| crystal | system | method | distance from Zn to C (the 4 nearest C) [Å] | stretching force constant between Zn and C (the 4 nearest C) [eV/Å²] | distance from Zn to Si (the 6 nearest Si) [Å] | stretching force constant between Zn and Si (the 6 nearest Si) [eV/Å²] |
|---|---|---|---|---|---|---|
| 3C-CSi | interstitial Zn atom (Zn_i), charge state +2 | GGA-PBEsol | 1.95 | 10.6 | 2.34 | 7.7 |